{"formula": "trigonal cadmium mercury zinc oxide CdHg3Zn2O6", "sg": "P3m1", "case": "under an applied pressure of 3 GPa", "xc": "BLYP", "V/N [Å^3/atom]": 16.2}
{"formula": "LaYO3", "sg": "P3m1", "case": "-2.4% biaxial strain in the (11-20) plane", "xc": "DFT-PBE", "V/N [Å^3/atom]": 14.9}